## CuI adsorbed on Al-terminated θ-CuAl2(001) precovered with 10.9 Al per nm², surface cell area 1.46 nm²
rev-vdW-DF2 results
remark: an adsorbed state may be short-lived; it may split as it lands
shortest bond from adsorbate Cu to surface Al: 2.46 Å
shortest bond from adsorbate I to surface Al: 2.65 Å
Cu-I bond length within the adsorbate: 2.94 Å